Computed values

r2SCAN+rVV10 predicts that FeTe (Cmme) has a Fe rms displacement from equilibrium along a, ⟨u_a²⟩^(1/2), at 298 K of 0.094 Å, a root mean square displacement (RMSD) of Fe along the crystallographic b axis at 298 K of 0.106 Å, a u_rms,∥c(Fe, 298 K) of 0.132 Å, a Te rms displacement from equilibrium along a, ⟨u_a²⟩^(1/2), at 298 K of 0.103 Å, a root mean square displacement (RMSD) of Te along the crystallographic b axis at 298 K of 0.114 Å and a u_rms,∥c(Te, 298 K) of 0.117 Å.

r²SCAN predicts that scheelite-type RbReO4 has a mean on-site interatomic force constant (IFC) for Rb of 37 N/m, a mean on-site interatomic force constant (IFC) for Re of 1269 N/m and a mean on-site interatomic force constant (IFC) for O of 305 N/m.

r²SCAN gives CaRhIn (Pnma) a phonon cut-off frequency ν_max of 206 cm^-1, an arithmetic mean of the phonon frequencies of 129 cm^-1, a Debye temp. (from avg. phonon frequency) of 248 K, a largest gap in the phonon spectrum of 0 cm^-1, a zero-point energy of 24.0 meV per atom and a specific heat at constant volume at 298 K of 0.280 J/g·K.

r²SCAN gives TiAs (P63/mmc) a relative increase in electrical resistivity with temperature at 300 K of 0.39 % per K, a ρ(77 K) of 4.0 μΩ-cm, a ρ_wire (8 nm, 300 K, best of three axes) of 54 μΩ-cm, a current-weighted average electron MFP ⟨ℓ⟩ at 300 K of 6.7 nm, a Drude relaxation time at 300 K of 20 fs and an electron thermal conductivity ke at 300 K (WF law) of 20 W/mK.